cubic double perovskite BiKRb<sub>2</sub>F<sub>6</sub> by DFT-HSE06 → formation enthalpy -2.67 eV per atom
WHgO<sub>4</sub> [C2/c] by r2SCAN+rVV10 → formation enthalpy -1.74 eV per atom; vs expt.: formation enthalpy = -937 kJ/mol (298 K)
IrSbS [Pmn2<sub>1</sub>] by DFT-r2SCAN → formation enthalpy -0.56 eV per atom
Fe3Co4H [I4/mmm] by DFT-PBE → formation enthalpy 0.01 eV per atom
Al<sub>3</sub>Cu [P4/mmm] by r2SCAN+rVV10 → formation enthalpy -0.09 eV per atom
K2Li2TiSe4 [C222] by DFT-r2SCAN → formation enthalpy -1.44 eV per atom
NaKTeS<sub>2</sub> [Cmc2<sub>1</sub>] by r2SCAN+rVV10 → formation enthalpy -0.89 eV per atom
InAuBa<sub>6</sub>N<sub>2</sub> [P-6m2] by DFT-r2SCAN → formation enthalpy -0.60 eV per atom
half-Heusler BiPtLa by DFT-r2SCAN → formation enthalpy -1.17 eV per atom
MgNaAs [P4/nmm] by DFT-HSE06 → formation enthalpy -0.73 eV per atom
ordered K<sub>0.5</sub>Na<sub>0.5</sub>Cl [R-3m] by r2SCAN+rVV10 → formation enthalpy -2.20 eV per atom
SnRbSiH [P3m1] by DFT-HSE06 → formation enthalpy -0.12 eV per atom
Rb2ThF6 [P-62m] by DFT-r2SCAN → formation enthalpy -3.88 eV per atom
LiSr2PdH5 [Pmmm] by r2SCAN+rVV10 → formation enthalpy -0.59 eV per atom
TlSCN [R3m] by DFT-r2SCAN → formation enthalpy 0.05 eV per atom; vs expt.: TlSCN (Pbcm): formation enthalpy = 6.8 kcal/mol, or 0.0737 eV/atom (single crystal, 298 K)
AcRu4P12 [Im-3] by DFT-r2SCAN → formation enthalpy -0.76 eV per atom
LuAgCdIn [F-43m] by DFT-r2SCAN → formation enthalpy -0.27 eV per atom
monoclinic K2PbSnO3 [P2_1, No. 4] by DFT-PBEsol → formation enthalpy -1.36 eV per atom
TiLi<sub>2</sub>S<sub>3</sub> [C2/m] by r2SCAN+D4 → formation enthalpy -1.57 eV per atom
Pb3MgNb2O9 [C2/m] by DFT-r2SCAN → formation enthalpy -2.28 eV per atom
BaMg2Pd [Cmcm] by DFT-r2SCAN → formation enthalpy -0.43 eV per atom
BiSr<sub>2</sub>H [P4/nmm] by DFT-r2SCAN → formation enthalpy -0.99 eV per atom
LaNi2 [Cmmm] by DFT-r2SCAN → formation enthalpy -0.26 eV per atom; vs expt.: LaNi2 (phase not stated): formation enthalpy = -59.9 kJ/mol, or -0.207 eV/atom
GaSrSi [Pmmm] by DFT-r2SCAN → formation enthalpy -0.55 eV per atom